Computed values

## monoclinic ZrO₂, chromium substitutional on zirconium (CrZr), charge -2, spin 2, about C1 symmetry, nucleus: Zr with 7 O at 2.05 to 2.32 Å, 3.52 Å from the atom with the most spin
DD-PBE0 on HSE06 geometries results
remark: not checked against measurements
CQ(⁹¹Zr): 23.4 MHz

## wurtzite ZnO in P6₃mc, palladium substitutional on zinc (PdZn), charge +1, 3 unpaired electrons
r2SCAN + T-matrix results
remark: not checked against measurements; the defect's scattering is probably a little low; a charged defect's resonance can depend on the cell's size; leaves out scattering by the defect's spin or reorientation
lowest resonant phonon-scattering frequency, sharp or broad, from the scattering phase shifts: 2.0 THz

## chlorinated m-HfO₂(1̄11) with 9.2 Cl/nm², reaction Hf* + 4 Cl* + H2O(g) → Hf vacancy + HfCl3(OH)(g) + HCl(g) at a top Hf atom (originally bonded to 4 O and 3 Cl), 1.31 nm² cell
ωB97M-V//r2SCAN+rVV10 results
remark: r2SCAN+rVV10 missed its lab check on which materials etch; includes the strain of a crowded layer; may include a rearrangement of the surface
net reaction energy per atom removed: 1.96 eV

## α-cristobalite SiO2(101) with 4.9 single silanols per nm², reaction O-H* + O-SiH2(NEt2)* → (O)2SiH2* + HNEt2 (later ligand exchange; following O-H* + SiH2(NEt2)2 → O-SiH2(NEt2)* + HNEt2; the grafted Si is bonded to one O of the surface), 1.63 nm² cell
RPBE//r2SCAN+rVV10 results
remark: r2SCAN+rVV10 missed its lab check on barriers
activation energy Ea: 0.91 eV
reverse activation energy (largest rise from a minimum to a saddle point): 0.97 eV

## cleavage of the Ge–O bond by HF in water for the GeH(SiH₃)₂-OH cluster model of SiGe, 3 further explicit waters, etchant at 1 mol/L, associative path
ωB97M-V/SMD//B3LYP-D4 results
remark: this method missed its lab check
G_rel of the reactant complex (RC) at 25 °C, with the infinitely separated reactants set to zero: 17.8 kJ/mol
G_rel of the 1st TS (Ge–F formation with 4-fold H transfer, 25 °C, separated reactants as reference): 61.8 kJ/mol
G(adduct intermediate) − G(separated reactants) at 25 °C: 2.2 kJ/mol
G(product complex) − G(separated reactants) at 25 °C: 4.9 kJ/mol

## reaction Sc(Me-amd)Cp2* → Sc(cyclo[CCHCHCHCH])(Me-amd)(Cp)* + H* on Al/Sc-terminated Al3Sc(111) precovered with 2.0 (Cp) per nm², 2.03 nm² cell, Me-amd: N,N'-dimethylacetamidinate
rev-vdW-DF2 results
remark: this method missed its lab check on clean surfaces' barriers
ETS − EIS, with the adsorbed reactant as initial state: 1.26 eV

## (CH₃)₂NNH₂/Mo(110) with 1.7 preadsorbed C6H5C2H5 per nm², 1.75 nm² cell, PhEt: ethylbenzene
r2SCAN+rVV10//rev-vdW-DF2 results
remark: the same calculation in rev-vdW-DF2 missed its lab check on clean surfaces; the search may have missed a lower arrangement of the layer; the clean surface's cell may differ in width
change in adsorption energy relative to the clean surface (positive = weaker binding): 0.54 eV

## amorphous InGaZnO₄ with a low mass density of 5.53 g cm⁻³, O atom (neighbours Ga at 1.81 Å (which has 4 O), Zn at 2.11 Å (4 O), In at 2.24 Å (4 O), In at 2.49 Å (5 O); 2.14 Å from the defect) at an O vacancy (charge +2; the missing O was bonded to 2 In and 1 Ga; nearest metals In at 2.2 Å, Ga at 2.3 Å, In at 2.4 Å, In at 3.3 Å and Ga at 3.6 Å)
LAK with a full core hole on r2SCAN geometries results
remark: such values missed their lab check; a learned potential made the glass
shift in the O K-edge absorption threshold with respect to the same atom without the defect: -0.23 eV
defect-induced shift of the same atom's O K-edge absorption centroid: -0.22 eV

## reaction Ni(dmap)2* → Ni(CH3N(CH3)CH2C(CH3)O)(dmap)* + H* on Al/Ni-terminated NiAl(110) precovered with 12.2 Al per nm², 1.64 nm² cell, dmap: 1-dimethylamino-2-propoxide
RPBE//rev-vdW-DF2 results
remark: the clean surface was searched harder than the layer; only an estimate, as no saddle converged; further bonds break past the saddle
ETS(covered) − ETS(clean), both relative to the gas phase: -0.63 eV

## the transition state of the gas-phase protolysis WH3Cl3 + H2 → WH4Cl2 + HCl, singlet path
ωB97X-D3(BJ) results
H-Cl distance (forming bond): 1.54 Å
Mayer bond index for the forming H-Cl bond: 0.45

## amorphous In-Zn-O with In:Zn = 1:2, Zn atom (bonded to 4 O at 1.91 to 2.01 Å), defect-free, quenched sample 5
LAK on r2SCAN geometries results
remark: such values missed their lab check; a learned potential made the glass
⁶⁷Zn quadrupolar coupling constant C_Q: -18.9 MHz

## gaseous MoO2Cl2(py), name: dichlorodioxo(pyridine)molybdenum
G0W0@ωB97X-D3(BJ)//ωB97X-D3(BJ) results
remark: not checked against measurements
IE of occupied level 1, numbered from the top with degenerate levels merged: 10.5 eV
IE of occupied level 2, numbered from the top with degenerate levels merged: 10.7 eV
IE of occupied level 3, numbered from the top with degenerate levels merged: 11.0 eV
IE of occupied level 4, numbered from the top with degenerate levels merged: 11.4 eV
IE of occupied level 5, numbered from the top with degenerate levels merged: 11.5 eV
IE of occupied level 6, numbered from the top with degenerate levels merged: 11.6 eV

## pre-reaction complex of the gas-phase protolysis InCl₃ + HBr → InBrCl₂ + HCl, singlet
PBE0-D3(BJ)//ωB97X-D3(BJ) results
remark: not checked against measurements
relative enthalpy at 298 K (vs. separated reactants): -33.3 kJ/mol

## Si(100)-(2×1):H with one H bonded to each Si of every dimer, band of the symmetric Al-C stretch of CH3 bonded to Al (one mode per cell) at the reacting site after the step Si-H* + AlMe3 → Si-AlMe2* + CH4, 1.2 nm² cell
r2SCAN+rVV10 results
remark: not checked against measurements; the product may have lower forms
infrared intensity I⊥ (per cell, field perpendicular to the surface plane): 12 km/mol

## cleavage of CH₃F* into CH₃* and F* on Al/Cu-terminated η2-CuAl(001) (setting with b shortest and a longest)
rev-vdW-DF2 results
remark: this method missed its lab check
ETS − EIS, with the adsorbed reactant as initial state: 0.38 eV
ETS relative to the gas-phase reactant: 0.00 eV

## hydroxylated anatase TiO2(001), with 4.7 terminal OH per nm², reaction OH* + H2S → SH* + H2O (surface group's replacement), 1.28 nm² cell
HSE06-D3(BJ)//r2SCAN+rVV10 results
remark: not checked against measurements
E_ads of the unreacted molecule (negative = bound): -0.51 eV
reaction energy ΔE, separated reactants → separated products: 0.51 eV
reaction energy from separated reactants to separated products, best site found: 0.33 eV
E_rxn with the gaseous product still adsorbed, relative to the separated reactants: 0.04 eV
energy needed to release the adsorbed product into the gas phase: 0.47 eV